Li4Ba3Bi4 [#71], crystal structure from r²SCAN, cell edges a, b, c in order of increasing length by LAK (remark: without dispersion, so weakly bound layers or chains may lie too far apart) -> areal ballistic conductance for transport normal to the (111) plane 0.0721 ×10¹⁵ S/m²
cyclo[CCH2CH2CCHCH2CH2CH]* + O* → cyclo[CCCH2CH2CCHCH2CH2]* + OH* on Ir(211) by RPBE//rev-vdW-DF2 (remark: a much lower path may exist) -> barrier height from the separately adsorbed reactants 2.21 eV
α-cristobalite SiO2(101) slab bearing 4.9 single silanols (≡Si-OH) per square nanometer of surface, band of the Si-O stretch of OH bonded to Si (mixed with the bend of OH bonded to Si; motion of the slab's own bonds; 4 modes per cell) at the reacting site before the step O-H* + Ru(EtCp)(dmpd) → O-Ru(EtCp)* + Hdmpd (dmpd = 2,4-dimethylpentadienyl), A_cell = 1.6 nm² by GGA-PBEsol -> average length of the stretching bonds 1.641 Å
bare Mo(110), reaction Ru(EtCp)(NC4H4) → C11H12NRu* + H* (by C-H scission; Ru(EtCp)(NC4H4) = (ethylcyclopentadienyl)(pyrrolyl)ruthenium), 1.12 nm² cell by r²SCAN+rVV10 (remark: not checked against measurements) -> adsorbed-product state energy with respect to the isolated reactants (with annealing of the surface) -5.29 eV
interstitial H in a non-crystalline In-Ga-Zn mixed oxide (In:Ga:Zn = 2:1:3 by moles of metal), number of atoms: 162, sample index: 6, Fermi level: CBM, reference: ½H2 by HSE06 (relaxed in HSE06) (remark: a learned potential made the glass; not checked against measurements) -> E_f at the most stable site (q = +1) -1.37 eV, minimum formation energy across sites in the -1 charge state, excluding non-hydride configurations at -1 0.93 eV
bare Cu(111), reaction [CH3O3S]* + Ru(tmm)(CO)3 → [CH3O3S]Ru(tmm)(CO)2* + CO (Ru(tmm)(CO)3 = tricarbonyl(trimethylenemethane)ruthenium) at a full inhibitor layer of methanesulfonic acid (bound by MeSO3H → CH3SO3* + ½ H2; 5.4 per nm²), less one molecule per cell,, 1.48 nm² cell, gas at 10 Pa by transition-state theory on r²SCAN+rVV10 (remark: not checked against measurements; the reference layer relaxed to a lower form; with estimated vibrations) -> log10 of the rate coefficient for desorption of the gaseous product in s⁻¹ at 250 °C 11.1, log10 of the reaction probability at 250 °C -16.3
a-Al2O3 (7.2 OH/nm²), GaCl3 adsorbed on a full inhibitor layer of (dimethylamino)trimethylsilane (bound by SiMe3(NMe2) + H* → SiC3H9* + C2H7N; 2.7 per nm²), less one molecule per cell,, slab cell with a surface area of 1.11 nm² by transition-state theory on HSE06-D3(BJ)//r²SCAN+rVV10 (remark: not checked against measurements; one patch of a glass that a learned potential made; the slab has a lower form; with estimated vibrations) -> kB T² d ln k_des/dT for molecular desorption at 250 °C 2.15 eV, log10 of the first-order rate constant for molecular desorption in s⁻¹ at 150 °C -7.2, log10 of the first-order rate constant for molecular desorption in s⁻¹ at 250 °C -2.3, log10 of the first-order rate constant for molecular desorption in s⁻¹ at 350 °C 1.1
elementary step CHCHCHCC* + * → CHCHCH* + C2* on Al-terminated RuAl(100) by harmonic transition-state theory on RPBE//rev-vdW-DF2 (remark: the barrier may be too low, as DFT didn't follow the whole path) -> 200 °C forward rate constant, log10(k/s⁻¹) 1.6, 300 °C forward rate constant, log10(k/s⁻¹) 3.7, 400 °C forward rate constant, log10(k/s⁻¹) 5.2, common logarithm of the rate constant of the back reaction in s⁻¹ per site, at 300 °C and unit coverages 4.7
monoclinic zirconia [#14], complex formed by a H interstitial defect and an O self-interstitial (H_i–O_i), charge -1, atom: Zr with 8 O at 2.07 to 2.34 Å, 2.2 Å from the defect by HSE06 ΔSCF on r²SCAN geometries (remark: such values missed their lab check, which had only other elements) -> EB(Zr 3d) − EB(Zr 3d, perfect crystal) -0.30 eV
gas-phase reaction Al(C2H5)2Cl → Al(C2H5)2 + Cl by r²SCAN+rVV10//PBE0-D3(BJ) (remark: not checked against measurements) -> reaction enthalpy ΔrH at T = 298 K 505.8 kJ/mol
Sn–O bond cleavage in Sn(OH)3-OSn(OH)3 (a cluster model of SnO2) by F⁻ in aqueous solution, 1 further explicit water, etchant at 1 mol/L, a path on which the metal first binds the new group by LC-ωPBE-D3(BJ)/SMD//B3LYP-D4 (remark: this method missed its lab check; the metal has fewer neighbors than in many solids, so may react far more easily than its film; the metal may hold too few waters; with so few waters the separated reactants lie too high, so the etchant seems too reactive; ωB97M-V's barriers on metals are below measured ones; forms with a further bridge, which can be much lower, were left out) -> Δ‡G at 25 °C (greatest increase from the reactants or any preceding local minimum) 70.0 kJ/mol, common logarithm of the transition-state theory (TST) rate per bond per second in 1 molar etchant at 25 °C 0.5
reaction Si2Cl6* → 2 SiCl3* on Si-terminated hexagonal MoSi2(10-11) by r²SCAN+rVV10//rev-vdW-DF2 (remark: not checked against measurements) -> reaction energy at infinite separation of the adsorbed species -0.82 eV